Relaxed structures from a DFT study of these cases:
- C on O's site with added H near the interface of amorphous Al2O3 on β-Ga2O3(-201)
- C on O's site near the interface of amorphous Al2O3 on β-Ga2O3(-201)

They can include metastable forms and reference structures, such as a clean host or a free molecule. Learned potentials proposed many of the starting structures, and made any amorphous part.

A periodic cell (Al48CGa60HO161, charge +2, net moment 1 μB), relaxed in r2SCAN:
271
Lattice="10.5862 0 0 0.3246 10.5813 0 0 0 25.3893" pbc="T T T"
Al 0.473 9.939 0.028
Ga 5.98 8.681 0.123
Ga 3.69 6.657 0.202
Ga 9.897 2.262 0.345
Ga 7.846 0.139 0.429
Ga 1.706 4.239 0.433
O 3.393 4.857 0.827
O 5.457 6.942 0.792
O 1.004 2.678 1.096
O 0.41 5.517 1.079
O 7.607 9.079 1.062
O 4.781 9.947 1.12
O 9.606 0.472 1.194
O 3.905 1.91 1.247
O 6.229 4.007 1.165
O 8.396 6.113 1.17
O 6.669 1.418 1.293
O 2.623 7.686 1.278
O 10.494 8.496 1.322
O 1.869 10.432 1.315
O 8.847 3.369 1.447
Ga 6.476 5.87 1.995
Ga 4.357 3.758 2.079
Ga 3.224 9.271 2.148
Ga 2.103 1.601 2.223
Ga 1.054 7.176 2.224
Ga 8.714 8.023 2.18
Ga 5.097 0.785 2.414
Ga 7.294 2.886 2.482
Ga 9.397 4.941 2.484
Ga 10.858 10.112 2.631
O 4.967 5.3 3.128
O 7.156 7.332 3.149
O 2.797 3.202 3.175
O 3.353 0.387 3.308
O 9.91 6.72 3.257
O 5.538 2.514 3.36
O 7.693 4.603 3.392
O 2.085 6.037 3.432
O 4.297 8.188 3.412
O 1.514 8.829 3.393
O 0.662 1.072 3.493
O 9.273 9.453 3.487
O 10.545 3.943 3.586
O 6.465 10.262 3.565
O 8.332 1.781 3.66
Ga 3.803 6.49 3.923
Ga 6.012 8.511 3.941
Ga 10.043 2.267 4.119
Ga 1.689 4.358 4.052
Ga 7.814 0.112 4.181
Ga 3.233 0.524 5.147
Ga 9.772 6.907 5.114
Ga 5.417 2.65 5.198
Ga 7.603 4.74 5.227
Ga 1.416 8.953 5.221
O 9.293 5.238 5.742
O 4.931 0.972 5.791
O 0.863 7.294 5.754
O 5.887 8.647 5.849
O 3.097 9.437 5.756
O 7.08 3.076 5.892
O 4.261 3.843 5.944
O 1.529 4.499 5.929
O 6.448 5.954 5.934
O 3.682 6.609 5.853
O 10.824 10.167 5.944
O 2.117 1.725 5.961
O 9.931 2.406 5.979
O 8.627 8.084 5.958
O 7.638 0.332 6.068
Ga 6.244 10.275 6.789
Ga 4.873 5.408 6.904
Ga 1.929 6.238 6.938
Ga 4.092 8.326 6.934
Ga 0.573 1.122 6.95
Ga 8.266 2.075 7.02
Ga 2.712 3.262 6.966
Ga 10.37 4.179 6.952
Ga 7.094 7.449 6.951
Ga 9.284 9.594 6.981
O 9.405 0.741 7.93
O 0.962 2.897 7.983
O 8.843 3.635 8.002
O 3.137 5.013 7.982
O 0.409 5.67 8.026
O 5.302 7.146 7.957
O 2.56 7.763 7.974
O 7.47 9.283 7.985
O 4.772 9.885 7.954
O 1.607 0.06 8.202
O 3.813 2.174 8.172
O 5.923 4.429 8.207
O 8.125 6.451 8.227
O 10.304 8.542 8.231
Ga 3.304 0.498 8.764
O 6.96 1.901 8.765
Ga 7.641 4.775 8.791
Ga 9.827 6.86 8.788
Ga 1.426 8.966 8.767
Ga 5.317 2.869 8.874
Ga 9.256 0.832 9.797
Ga 0.728 3.051 9.83
Ga 2.931 5.169 9.84
Ga 5.141 7.254 9.821
Ga 7.333 9.359 9.85
C 7.644 1.867 10.016
O 0.317 1.34 10.387
O 2.423 3.493 10.4
O 4.622 5.603 10.439
O 6.834 7.679 10.404
O 9.033 9.76 10.441
O 3.109 0.647 10.618
O 10.155 4.234 10.645
O 3.967 8.429 10.605
O 1.25 9.092 10.625
O 6.097 10.494 10.606
O 5.115 2.888 10.699
O 7.439 4.888 10.661
O 1.787 6.354 10.65
O 9.646 6.979 10.658
Ga 6.332 1.557 11.488
Ga 1.354 0.268 11.595
Ga 10.087 8.704 11.648
Ga 4.587 9.954 11.636
Ga 3.442 2.453 11.681
Ga 5.611 4.568 11.748
Ga 0.244 5.777 11.671
Ga 7.842 6.658 11.681
Ga 2.433 7.867 11.66
Ga 8.62 3.808 11.765
O 1.933 1.803 12.641
O 10.693 10.265 12.609
O 4.719 1.192 12.691
O 9.644 2.534 12.726
O 6.923 3.317 12.721
O 4.065 3.973 12.726
O 6.29 6.082 12.707
O 8.506 8.181 12.657
O 2.854 9.614 12.665
O 9.077 5.448 12.78
O 0.659 7.54 12.789
O 5.651 8.895 12.846
O 7.438 0.502 12.942
O 1.24 4.683 12.851
O 3.416 6.847 12.957
Ga 9.288 0.87 13.387
Ga 0.752 3.004 13.359
Ga 2.894 5.167 13.492
Ga 5.105 7.262 13.494
Ga 7.327 9.251 13.471
H 6.981 1.016 13.709
Al 2.75 9.746 14.441
Al 4.596 1.226 14.5
Al 6.876 3.426 14.542
Al 9.117 5.542 14.615
Al 0.537 7.67 14.618
O 6.316 1.713 14.862
O 4.411 10.167 14.918
O 8.545 3.903 15.024
O 1.25 0.269 15.128
O 10.752 6.003 15.119
O 9.045 0.979 15.182
O 0.671 2.908 15.178
O 5.648 4.538 15.222
O 2.136 8.257 15.175
O 2.84 5.073 15.292
O 7.974 6.711 15.317
O 5.3 7.387 15.331
O 7.233 9.514 15.273
O 3.496 2.333 15.352
O 9.946 8.779 15.41
Al 1.806 1.734 16.006
Al 6.405 6.095 15.953
Al 4.024 3.917 16.123
Al 7.257 0.7 16.183
Al 9.611 2.774 16.207
Al 5.517 9.075 16.186
Al 10.469 10.372 16.2
Al 1.339 5.195 16.476
Al 8.434 8.301 16.463
O 5.59 0.191 17.017
O 7.894 2.332 16.963
Al 2.311 8.344 16.995
O 0.064 1.408 17.119
O 10.464 4.191 17.178
O 3.924 9.088 17.26
O 8.68 10.243 17.27
O 2.628 4.191 17.449
O 6.917 5.264 17.408
O 1.471 6.812 17.351
O 6.718 8.112 17.352
O 2.564 1.071 17.542
O 1.012 9.504 17.454
O 5.072 3.516 17.664
O 9.286 7.195 17.714
Al 4.055 0.182 17.921
Al 6.951 3.412 18.092
Al 1.038 0.472 18.307
Al 8.209 5.929 18.387
Al 3.797 4.116 18.742
Al 0.309 7.41 18.716
Al 7.777 0.498 18.895
Al 10.214 4.087 18.922
O 8.458 4.228 18.972
O 6.628 1.895 19.148
Al 6.606 8.249 19.141
O 10.683 5.733 19.56
O 2.092 7.901 19.615
O 4.366 0.441 19.663
O 4.168 5.561 19.667
O 7.473 6.787 19.738
O 4.904 8.333 19.718
O 7.53 9.603 19.747
O 0.469 2.851 19.847
O 9.148 0.672 19.913
O 10.291 8.577 19.935
O 1.166 0.165 19.965
O 3.486 2.925 20.004
Al 3.592 7.17 20.133
Al 5.216 2.059 20.28
Al 1.938 3.052 20.824
Al 4.408 9.711 20.801
Al 10.533 1.259 20.928
Al 1.23 9.096 20.858
Al 9.06 9.576 20.905
O 5.819 3.711 20.956
Al 5.03 5.29 21.341
Al 0.324 5.806 21.313
Al 7.985 6.479 21.416
O 1.663 4.645 21.667
O 9.242 5.221 21.848
O 4.081 6.848 21.814
O 2.911 9.415 21.771
O 8.65 8.013 21.943
O 10.604 10.222 21.94
O 5.407 1.463 21.974
O 1.568 1.81 21.961
O 0.908 7.311 22.002
O 6.403 6.227 22.09
O 5.538 9.307 22.092
O 9.499 2.195 22.248
O 8.147 10.532 22.336
Al 6.16 0.055 22.755
Al 5.613 3.124 22.76
O 4.293 4.389 22.76
Al 5.481 7.631 22.834
Al 8.897 3.722 22.905
Al 9.262 0.636 23.229
Al 2.654 4.75 23.165
O 7.198 3.694 23.49
Al 3.105 9.4 23.561
Al 1.744 1.711 23.684
Al 0.984 7.36 23.736
Al 8.63 8.28 23.691
O 6.921 7.955 24.003
O 3.059 0.521 24.109
O 2.068 3.398 24.152
O 2.195 6.116 24.221
O 4.269 8.146 24.199
O 9.872 7.03 24.252
O 1.528 8.942 24.27
O 0.242 1.022 24.371
O 5.279 2.41 24.412
O 9.757 4.121 24.428
O 9.413 9.721 24.424
O 6.203 10.49 24.514
O 8.263 1.668 24.696
Al 4.494 0.967 25.143
Al 6.828 2.874 25.137
Al 9.593 5.643 25.301

A periodic cell (Al48CGa60HO161, net moment 1 μB), relaxed in r2SCAN:
271
Lattice="10.5862 0 0 0.3246 10.5813 0 0 0 25.3893" pbc="T T T"
Al 0.462 9.928 0.028
Ga 5.971 8.675 0.124
Ga 3.683 6.65 0.217
Ga 9.88 2.249 0.346
Ga 7.83 0.139 0.419
Ga 1.694 4.229 0.444
O 3.384 4.848 0.816
O 5.452 6.934 0.78
O 7.608 9.069 1.028
O 0.987 2.663 1.079
O 0.404 5.511 1.065
O 4.765 9.947 1.097
O 9.593 0.464 1.174
O 3.883 1.905 1.234
O 6.206 4.014 1.156
O 8.392 6.128 1.156
O 6.652 1.43 1.257
O 2.612 7.688 1.273
O 10.492 8.486 1.3
O 1.851 10.424 1.306
O 8.81 3.384 1.397
Ga 6.46 5.877 2.019
Ga 4.344 3.755 2.086
Ga 2.081 1.595 2.226
Ga 1.044 7.179 2.237
Ga 8.696 8.018 2.179
Ga 3.215 9.268 2.161
Ga 5.069 0.787 2.418
Ga 7.272 2.894 2.479
Ga 9.384 4.943 2.475
Ga 10.847 10.107 2.627
O 4.944 5.302 3.125
O 7.125 7.353 3.147
O 2.766 3.205 3.155
O 9.901 6.712 3.249
O 3.318 0.377 3.291
O 5.507 2.52 3.329
O 7.669 4.634 3.351
O 2.08 6.022 3.415
O 4.294 8.178 3.404
O 1.498 8.823 3.392
O 9.261 9.441 3.441
O 0.633 1.074 3.476
O 6.461 10.245 3.495
O 8.333 1.757 3.581
O 10.53 3.923 3.554
Ga 3.789 6.489 3.953
Ga 5.992 8.527 4.008
Ga 7.798 0.096 4.145
Ga 10.013 2.26 4.14
Ga 1.665 4.352 4.067
Ga 9.76 6.884 5.123
Ga 3.197 0.517 5.15
Ga 5.382 2.647 5.193
Ga 7.564 4.769 5.203
Ga 1.396 8.941 5.235
O 4.899 0.954 5.701
O 7.083 3.079 5.735
O 9.273 5.207 5.709
O 0.862 7.266 5.723
O 3.08 9.422 5.735
O 2.065 1.716 5.949
O 4.222 3.841 5.928
O 1.498 4.484 5.928
O 6.413 5.965 5.936
O 3.671 6.602 5.857
O 8.61 8.063 5.921
O 5.866 8.707 5.887
O 10.805 10.161 5.933
O 7.687 0.262 5.979
O 9.876 2.396 5.982
Ga 4.852 5.384 6.931
Ga 7.059 7.5 6.944
Ga 4.107 8.349 6.936
Ga 0.509 1.123 6.961
Ga 8.115 2.024 7.008
Ga 2.681 3.248 6.971
Ga 10.295 4.143 6.974
Ga 1.903 6.229 6.954
Ga 9.248 9.59 6.959
Ga 6.261 10.485 6.963
O 9.356 0.745 7.944
O 6.54 1.456 7.98
O 0.917 2.896 7.982
O 8.724 3.592 7.986
O 3.108 5.02 7.982
O 0.353 5.658 7.997
O 5.284 7.124 7.969
O 2.538 7.772 7.951
O 7.469 9.239 7.97
O 4.721 9.889 7.965
O 1.556 0.053 8.192
O 3.725 2.187 8.195
O 5.883 4.324 8.193
O 8.096 6.442 8.188
O 10.294 8.511 8.178
Ga 3.248 0.502 8.753
Ga 5.403 2.652 8.792
Ga 7.562 4.787 8.766
Ga 9.786 6.854 8.783
Ga 1.392 8.957 8.759
Ga 9.219 0.887 9.811
Ga 0.788 3.029 9.841
Ga 5.178 7.256 9.838
Ga 7.364 9.382 9.836
Ga 2.984 5.149 9.853
O 0.359 1.331 10.396
O 2.478 3.475 10.407
O 4.663 5.6 10.447
O 6.859 7.712 10.413
O 9.084 9.743 10.367
O 3.126 0.633 10.615
C 8.04 2.11 10.617
O 5.219 2.817 10.642
O 10.277 4.265 10.641
O 7.437 5.002 10.628
O 9.676 6.988 10.649
O 4 8.432 10.612
O 1.267 9.082 10.622
O 6.143 10.528 10.582
O 1.837 6.339 10.669
Ga 8.627 3.718 11.489
Ga 1.377 0.265 11.592
Ga 6.472 1.503 11.575
Ga 3.541 2.424 11.636
Ga 2.461 7.871 11.648
Ga 10.086 8.725 11.639
Ga 4.639 9.972 11.611
Ga 5.682 4.545 11.736
Ga 0.269 5.776 11.681
Ga 7.872 6.659 11.687
O 1.996 1.799 12.637
O 10.716 10.297 12.612
O 4.741 1.183 12.692
O 4.099 3.968 12.69
O 9.115 5.418 12.747
O 6.312 6.109 12.706
O 8.534 8.171 12.675
O 2.872 9.617 12.664
O 6.878 3.414 12.79
O 0.68 7.546 12.782
O 7.491 0.435 12.888
O 1.291 4.698 12.889
O 5.665 8.929 12.853
O 9.682 2.654 13.036
O 3.446 6.874 12.97
Ga 9.196 0.828 13.355
Ga 0.935 3.009 13.437
Ga 7.356 9.331 13.426
Ga 2.967 5.181 13.471
Ga 5.148 7.288 13.474
H 9.211 3.148 13.811
Al 2.788 9.75 14.431
Al 4.665 1.23 14.491
Al 6.817 3.424 14.544
Al 9.124 5.547 14.559
Al 0.559 7.659 14.593
O 4.441 10.18 14.945
O 6.278 1.787 15.017
O 8.587 3.848 14.976
O 10.755 5.994 15.117
O 1.295 0.267 15.153
O 9.092 0.991 15.193
O 2.157 8.256 15.16
O 0.758 2.935 15.256
O 5.641 4.577 15.254
O 2.864 5.066 15.282
O 7.996 6.685 15.318
O 5.311 7.4 15.324
O 7.26 9.49 15.274
O 3.524 2.326 15.355
O 9.981 8.771 15.4
Al 1.878 1.721 16.029
Al 6.414 6.122 15.966
Al 7.294 0.694 16.12
Al 4.051 3.915 16.114
Al 5.551 9.073 16.163
Al 10.502 10.363 16.182
Al 9.66 2.726 16.272
Al 1.349 5.166 16.449
Al 8.454 8.306 16.43
O 7.973 2.308 17.038
Al 2.338 8.318 16.964
O 5.644 0.131 17.072
O 0.103 1.38 17.147
O 10.458 4.187 17.199
O 8.711 10.224 17.245
O 1.5 6.79 17.344
O 6.735 8.058 17.338
O 3.944 9.059 17.262
O 2.636 4.169 17.442
O 6.956 5.242 17.395
O 1.036 9.466 17.456
O 2.605 1.042 17.564
O 5.09 3.52 17.68
O 9.309 7.201 17.706
Al 4.094 0.144 17.926
Al 6.973 3.41 18.101
Al 1.077 0.428 18.302
Al 8.226 5.938 18.375
Al 3.801 4.107 18.736
Al 0.329 7.423 18.695
Al 7.785 0.512 18.84
Al 10.215 4.101 18.94
O 8.463 4.248 19.009
Al 6.618 8.253 19.117
O 6.63 1.901 19.159
O 10.7 5.745 19.561
O 2.097 7.898 19.626
O 4.371 0.436 19.673
O 4.168 5.556 19.664
O 7.48 6.794 19.727
O 4.915 8.331 19.712
O 7.539 9.611 19.714
O 9.143 0.675 19.896
O 0.466 2.862 19.862
O 10.297 8.579 19.928
O 1.169 0.162 19.968
O 3.484 2.927 20.01
Al 3.601 7.168 20.122
Al 5.218 2.058 20.279
Al 1.938 3.057 20.831
Al 4.412 9.704 20.802
Al 10.526 1.262 20.913
Al 1.228 9.092 20.863
Al 9.055 9.59 20.88
O 5.817 3.711 20.964
Al 5.029 5.289 21.34
Al 0.327 5.817 21.312
Al 7.986 6.484 21.402
O 1.664 4.652 21.672
O 9.242 5.229 21.839
O 4.086 6.851 21.804
O 2.915 9.415 21.773
O 8.645 8.02 21.932
O 10.599 10.228 21.928
O 5.402 1.465 21.975
O 1.569 1.812 21.963
O 0.906 7.321 22.003
O 6.406 6.228 22.079
O 5.548 9.305 22.084
O 9.494 2.199 22.236
O 8.144 10.542 22.316
Al 6.161 0.058 22.748
Al 5.611 3.124 22.765
O 4.29 4.395 22.763
Al 5.483 7.632 22.831
Al 8.893 3.725 22.899
Al 9.258 0.637 23.221
Al 2.651 4.749 23.174
O 7.195 3.695 23.491
Al 3.104 9.401 23.564
Al 1.739 1.709 23.687
Al 0.981 7.361 23.739
Al 8.626 8.276 23.684
O 6.917 7.95 23.994
O 3.058 0.522 24.103
O 2.065 3.397 24.153
O 2.196 6.124 24.213
O 9.868 7.027 24.239
O 4.269 8.149 24.189
O 1.525 8.944 24.261
O 0.237 1.017 24.359
O 5.275 2.408 24.408
O 9.76 4.134 24.405
O 9.412 9.716 24.402
O 6.202 10.487 24.501
O 8.26 1.66 24.672
Al 4.494 0.961 25.148
Al 6.823 2.872 25.151
Al 9.586 5.643 25.296

A periodic cell (Al48CGa60HO161, net moment 1 μB), relaxed in r2SCAN:
271
Lattice="10.5862 0 0 0.3246 10.5813 0 0 0 25.3893" pbc="T T T"
Al 0.465 9.927 0.029
Ga 5.97 8.675 0.126
Ga 3.683 6.649 0.218
Ga 9.88 2.247 0.349
Ga 7.83 0.138 0.42
Ga 1.694 4.228 0.447
O 3.384 4.847 0.817
O 5.452 6.932 0.78
O 7.609 9.067 1.028
O 0.987 2.662 1.08
O 0.405 5.51 1.068
O 4.766 9.945 1.097
O 9.593 0.462 1.176
O 3.883 1.904 1.234
O 6.205 4.013 1.158
O 8.392 6.127 1.158
O 6.652 1.428 1.257
O 2.611 7.686 1.273
O 10.492 8.484 1.302
O 1.851 10.422 1.306
O 8.808 3.383 1.397
Ga 6.458 5.875 2.021
Ga 4.344 3.752 2.085
Ga 2.08 1.592 2.226
Ga 1.044 7.177 2.238
Ga 8.694 8.015 2.181
Ga 3.215 9.266 2.162
Ga 5.068 0.784 2.418
Ga 7.27 2.892 2.481
Ga 9.38 4.941 2.478
Ga 10.846 10.103 2.628
O 4.942 5.3 3.125
O 7.124 7.352 3.148
O 2.766 3.202 3.155
O 3.317 0.374 3.29
O 5.505 2.517 3.328
O 9.899 6.709 3.251
O 7.667 4.631 3.354
O 2.079 6.02 3.415
O 4.294 8.175 3.405
O 1.498 8.82 3.393
O 9.259 9.438 3.443
O 0.631 1.071 3.475
O 6.459 10.242 3.496
O 8.332 1.754 3.582
O 10.527 3.919 3.553
Ga 3.788 6.487 3.953
Ga 5.991 8.524 4.012
Ga 7.795 0.093 4.146
Ga 10.012 2.257 4.14
Ga 1.663 4.35 4.063
Ga 3.191 0.516 5.149
Ga 9.76 6.878 5.125
Ga 5.377 2.643 5.189
Ga 7.561 4.764 5.208
Ga 1.395 8.939 5.235
O 4.894 0.951 5.699
O 7.077 3.073 5.735
O 9.271 5.201 5.71
O 0.86 7.265 5.725
O 3.08 9.419 5.733
O 2.053 1.716 5.938
O 4.223 3.838 5.934
O 1.496 4.485 5.924
O 6.41 5.966 5.929
O 3.67 6.601 5.857
O 8.61 8.052 5.929
O 5.867 8.703 5.891
O 10.8 10.155 5.933
O 7.681 0.254 5.98
O 9.869 2.39 5.981
Ga 4.853 5.386 6.931
Ga 4.105 8.348 6.938
Ga 0.502 1.121 6.961
Ga 8.109 2.018 7.008
Ga 2.666 3.25 6.961
Ga 10.287 4.138 6.977
Ga 1.903 6.226 6.952
Ga 7.06 7.486 6.952
Ga 9.247 9.583 6.959
Ga 6.256 10.477 6.959
O 9.348 0.736 7.944
O 2.536 7.769 7.949
O 6.525 1.454 7.977
O 0.907 2.895 7.979
O 8.72 3.58 7.987
O 3.109 5.018 7.981
O 0.353 5.654 7.991
O 5.284 7.124 7.972
O 7.469 9.228 7.972
O 4.718 9.888 7.967
O 1.556 0.043 8.177
O 3.702 2.183 8.179
O 5.896 4.338 8.191
O 8.093 6.422 8.202
O 10.284 8.51 8.192
Ga 5.377 2.672 8.737
Ga 3.238 0.499 8.751
Ga 7.578 4.764 8.814
Ga 9.786 6.842 8.784
Ga 1.388 8.953 8.757
Ga 9.219 0.888 9.811
Ga 0.759 3.037 9.843
Ga 5.178 7.243 9.841
Ga 7.376 9.346 9.831
Ga 2.977 5.148 9.852
O 0.371 1.315 10.36
O 2.458 3.476 10.397
O 6.861 7.691 10.424
O 9.068 9.757 10.404
O 4.66 5.59 10.45
O 3.13 0.63 10.613
C 8.033 2.113 10.607
O 5.182 2.815 10.598
O 10.242 4.276 10.62
O 9.676 6.991 10.65
O 4.004 8.419 10.623
O 1.271 9.083 10.619
O 6.143 10.486 10.582
O 7.435 4.973 10.666
O 1.829 6.342 10.658
Ga 6.398 1.526 11.409
Ga 1.375 0.281 11.596
Ga 3.511 2.437 11.632
Ga 8.653 3.652 11.618
Ga 10.107 8.716 11.629
Ga 4.627 9.959 11.616
Ga 5.697 4.555 11.745
Ga 0.261 5.762 11.673
Ga 7.885 6.627 11.692
Ga 2.454 7.863 11.65
O 10.715 10.276 12.612
O 4.768 1.181 12.67
O 2.005 1.805 12.652
O 4.108 3.964 12.679
O 6.314 6.116 12.727
O 8.546 8.175 12.66
O 2.877 9.619 12.662
O 6.885 3.417 12.797
O 9.12 5.435 12.764
O 0.688 7.55 12.782
O 9.734 2.609 12.883
O 1.295 4.702 12.87
O 5.675 8.929 12.867
O 7.484 0.471 12.997
O 3.44 6.866 12.971
Ga 9.32 0.918 13.365
Ga 0.851 3.019 13.398
Ga 2.961 5.165 13.466
Ga 5.133 7.285 13.483
Ga 7.368 9.245 13.468
H 7.015 1.009 13.719
Al 2.778 9.757 14.428
Al 4.632 1.239 14.469
Al 6.883 3.452 14.55
Al 9.134 5.522 14.579
Al 0.558 7.663 14.593
O 6.336 1.727 14.904
O 4.434 10.189 14.934
O 1.284 0.278 15.142
O 8.548 3.912 15.094
O 10.766 6 15.12
O 9.082 0.99 15.192
O 0.754 2.949 15.235
O 2.155 8.265 15.163
O 5.651 4.554 15.258
O 2.875 5.074 15.278
O 8.004 6.705 15.32
O 5.32 7.399 15.332
O 7.26 9.499 15.284
O 3.539 2.334 15.358
O 9.979 8.775 15.408
Al 1.857 1.74 16.016
Al 6.426 6.106 15.954
Al 4.053 3.926 16.116
Al 7.298 0.692 16.171
Al 9.639 2.768 16.21
Al 5.548 9.076 16.175
Al 10.499 10.375 16.186
Al 1.353 5.174 16.444
Al 8.462 8.296 16.445
O 7.935 2.292 17.028
Al 2.334 8.333 16.967
O 5.635 0.167 17.05
O 0.093 1.4 17.134
O 10.477 4.196 17.195
O 1.503 6.801 17.347
O 3.945 9.079 17.26
O 8.713 10.225 17.265
O 2.649 4.186 17.44
O 6.928 5.265 17.416
O 6.741 8.093 17.351
O 1.04 9.488 17.455
O 2.598 1.065 17.553
O 5.092 3.509 17.683
O 9.31 7.196 17.715
Al 4.086 0.169 17.918
Al 6.968 3.412 18.101
Al 1.068 0.456 18.298
Al 8.222 5.936 18.379
Al 3.807 4.111 18.737
Al 0.333 7.415 18.703
Al 7.792 0.518 18.863
Al 10.223 4.097 18.926
O 8.468 4.242 18.99
Al 6.623 8.258 19.129
O 6.635 1.904 19.173
O 10.703 5.741 19.564
O 2.101 7.901 19.628
O 4.372 0.441 19.666
O 4.173 5.558 19.668
O 7.487 6.798 19.734
O 4.918 8.333 19.715
O 7.542 9.617 19.73
O 9.152 0.678 19.906
O 0.471 2.863 19.86
O 10.301 8.58 19.93
O 1.173 0.169 19.962
O 3.488 2.931 20.011
Al 3.604 7.17 20.124
Al 5.22 2.062 20.283
Al 1.942 3.059 20.831
Al 4.415 9.71 20.798
Al 10.535 1.265 20.919
Al 1.234 9.099 20.857
Al 9.063 9.589 20.889
O 5.819 3.713 20.968
Al 5.032 5.291 21.345
Al 0.328 5.812 21.314
Al 7.989 6.486 21.409
O 1.667 4.65 21.675
O 9.243 5.228 21.841
O 4.088 6.853 21.807
O 2.918 9.419 21.771
O 8.65 8.022 21.939
O 10.607 10.228 21.931
O 5.402 1.466 21.977
O 1.573 1.814 21.964
O 0.908 7.317 22.004
O 6.408 6.231 22.082
O 5.549 9.308 22.082
O 9.5 2.201 22.24
O 8.148 10.544 22.32
Al 6.164 0.059 22.75
Al 5.613 3.126 22.768
O 4.293 4.396 22.766
Al 5.484 7.636 22.832
Al 8.895 3.725 22.902
Al 9.262 0.639 23.225
Al 2.653 4.749 23.177
O 7.197 3.696 23.494
Al 3.105 9.402 23.563
Al 1.741 1.709 23.689
Al 0.982 7.361 23.739
Al 8.628 8.276 23.691
O 6.918 7.952 23.995
O 3.06 0.522 24.103
O 2.066 3.397 24.155
O 2.199 6.125 24.215
O 9.87 7.027 24.243
O 4.271 8.152 24.189
O 1.527 8.944 24.261
O 0.239 1.017 24.361
O 5.277 2.408 24.41
O 9.762 4.135 24.407
O 9.415 9.716 24.405
O 6.204 10.488 24.502
O 8.263 1.66 24.674
Al 4.495 0.961 25.148
Al 6.825 2.871 25.154
Al 9.588 5.643 25.299
